Simulation summary

| Crystal | Symmetry | Case | Functional | Remark | Surface energy σ [J/m2] |
|---|---|---|---|---|---|
| double perovskite Ca$_{2}$FeOsO$_{6}$ (011) surface | - | - | r²SCAN+U | may be polar | 1.39 |
| Co1 Ni2 Si3 V3 (120) surface | Pnma, no. 62 | - | r2SCAN | - | 2.45 |
| Cr2 Ge2 Ti1 Zr1 (112) surface | P2$_{1}$/m, no. 11 | - | r2SCAN | - | 1.82 |
| copper disulphide (001) surface | P$\bar{4}$2$_{1}$m, no. 113 | - | r²SCAN+rVV10 | - | 0.24 |
| Hf1 Zn3 (001) surface | Cmcm, no. 63 | - | r2SCAN | - | 1.60 |
| As1 Ba1 Cu1 Mn1 Te1 (103) surface | P4/nmm, no. 129 | - | r²SCAN+rVV10 | - | 0.60 |
| Cd3 Pr1 (110) surface | Fm$\bar{3}$m, no. 225 | - | r2SCAN | - | 0.82 |
| CoBe2Si | Fm-3m | (211) surface, no spin | r2SCAN | - | 0.73 |
| Ge4 H6 N2 S9 Zn1 (100) surface | I2$_{1}$2$_{1}$2$_{1}$, no. 24 | - | r2SCAN | - | 0.14 |
| LiCoMn2S4 | I-42m | (103) surface | r2SCAN | - | 0.67 |
| InRhO2(OH)2 | Pm | (011) surface | r²SCAN+rVV10 | - | 1.45 |
| Co1 Ga1 Mn1 (01$\bar{1}$2) surface | P$\bar{3}$m1, no. 164 | - | r2SCAN | - | 1.59 |